Q: What does r2SCAN+U give for TiV3Sb2(PO4)6 (P1)?
A: The avg. Bader charge (Ti) is 2.20 e, the avg. Bader charge (V) is 2.07 e, the avg. Bader charge (Sb) is 2.10 e, the avg. Bader charge (P) is 3.89 e and the avg. Bader charge (O) is -1.50 e.

Q: What does r2SCAN+rVV10 give for Nb2PdSe2S4 (C2/m, monoclinic)?
A: The bulk modulus divided by modulus of rigidity is 1.78, the longitudinal sound velocity is 3.81 km/s, the vt is 2.16 km/s, the Debye-averaged speed of sound is 2.40 km/s, the Debye temperature is 262 K and the minimum lattice thermal conductivity κ_min is 0.61 W/(m K).

Q: What does r2SCAN meta-GGA give for Fe4AlGe (Pmc2_1, orthorhombic)?
A: The EFG tensor eigenvalue Vzz for Al is -1.35 ×10²¹ V/m², the EFG asymmetry parameter η at the Al site is 0.18, the magnitude of CQ(Al) is 4.79 MHz, the frequency of the uppermost Al NQR line is 1.43 MHz, the EFG tensor eigenvalue Vzz for Ge is -3.27 ×10²¹ V/m² and the EFG asymmetry parameter η at the Ge site is 0.28.

Q: What does r2SCAN meta-GGA give for BaCa2PdO5 (Immm, orthorhombic)?
A: The avg. Bader charge (Ba) is 1.56 e, the avg. Bader charge (Ca) is 1.56 e, the avg. Bader charge (Pd) is 1.46 e and the avg. Bader charge (O) is -1.23 e.

Task: estimate the r2SCAN meta-GGA result for La4CoAu (C2/c).
Answer: density of states at the Fermi energy including spin-orbit interaction 0.97 per eV per atom

Q: What does r2SCAN+rVV10 give for CsBr3 (Pnma, orthorhombic)?
A: The effective electron mass in the a direction is 6.0 mₑ, the electron effective mass along c is 8.9 mₑ and the electron effective mass along the b axis is 29 mₑ.

Q: What does r2SCAN+rVV10 give for C4H32N2O20P4Zn (P-1, triclinic)?
A: The hole mass mh at 5° off the b-axis is 11 mₑ and the hole effective mass at 8° from the normal to the bc plane is 29 mₑ.

Q: What does r2SCAN meta-GGA give for Na2CaHfO4 (P2/m, monoclinic)?
A: The E_hull is 38 meV/atom, the cohesive energy Ec is 5.65 eV per atom, the crystal density is 5.33 g cm⁻³ and the ΔHf (incl. SOC) is -2.901 eV per atom.

Q: What does r2SCAN meta-GGA give for ZrTi4Co (C2/m, monoclinic)?
A: The Ti–Co nearest-neighbor distance is 2.47 Å and the Zr–Co nearest-neighbor distance is 2.76 Å.

Q: What does r2SCAN meta-GGA give for K2Nb3O5Cl7 (C2/c, monoclinic)?
A: The mean Bader basin volume V_Bader of K is 23.3 Å³, the mean Bader basin volume V_Bader of Nb is 10.0 Å³, the mean Bader basin volume V_Bader of O is 15.4 Å³ and the mean Bader basin volume V_Bader of Cl is 32.5 Å³.

Task: estimate the HSE06 hybrid DFT result for Co4NiPt (P6/mmm, hexagonal).
Answer: calculated VBM–CBM gap 0.00 eV

Q: What does r2SCAN meta-GGA give for YHf2Cu6 (P6/mmm)?
A: The D(EF) is 0.59 per eV per atom.

Q: What does r2SCAN+rVV10 give for CuSbSe3 (Cmc21)?
A: The bare Drude plasma energy is 2.32 eV, the minimum unscreened plasma energy over polarizations is 1.51 eV, the lowest volume plasmon energy Ep is 18.21 eV, the solar absorptance at zero transmittance is 58 %, the visible light transmittance of a 10 nm film is 55 % and the hyperbolic bandwidth is 0.00 eV.

In the lab, CuSO4·H2O (P-1) shows a formation enthalpy of -1085.8 kJ/mol for CuSO4(H2O).
Q: What does r2SCAN+rVV10 give for poitevinite (CuSO4·H2O)?
A: The formation enthalpy is -1.23 eV per atom.

Task: estimate the r2SCAN+rVV10 result for LiInAl2Cl8 (P-3m1, trigonal).
Answer: calculated VBM–CBM gap 4.71 eV

Task: estimate the r2SCAN meta-GGA result for Cr4InGeN2 (P-6m2, hexagonal).
Answer: volume 12.8 Å³ per atom